Calculated properties

Task: estimate the GGA-PBEsol result for a neutral F vacancy (VF) (site 1 of 2) in F3 N2 O1 Sr6 in C2/m, No. 12 (36-atom simulation cell).
Answer: electronic density of states near the Fermi level (within about 0.4 eV) 0.246 states/eV per atom

Task: estimate the r²SCAN-L result for a neutral Sc vacancy (VSc) (next to 2 C, 2 N and 2 O) in C1 N1 O2 Sc4 in I4/mmm, No. 139 (40-atom simulation cell).
Answer: electronic density of states near the Fermi level (within about 0.4 eV) 0.163 states/eV per atom